Simulation summary

We ran GGA-PBE on the N_O defect (site 2 of 4) in Ta₂YLaO₈ in P2 (1 of 16 replaced) and found that its net μ_spin per cell is 1 μB and its maximum site-projected spin moment is 0.566 μB.
We ran HSE06@PBE on the β-NaFeO2-type zinc germanium nitride (100) surface (5.5 Å thick film) and found that its ionization energy is 6.59 eV.
When the FeB-type hafnium monosilicide (100) surface (17.2 Å thick film) is calculated with GGA-PBE, the computed band gap is 0.00 eV.
We ran GGA-PBEsol on the Ge_Al defect in lithium aluminium hydride in P4̄3m (1 of 8 replaced) (remark: doubtful) and found that its net μ_spin per cell is 0.331 μB and its maximum site-projected spin moment is 0.004 μB.